First-principles data

As1 Ga2 In3 P4 [Imm2], -1.5% (001) biaxial strain by DFT-HSE06 => minimum optical phonon frequency ω_min at the Γ point (imaginary modes negative) 53.27 cm⁻¹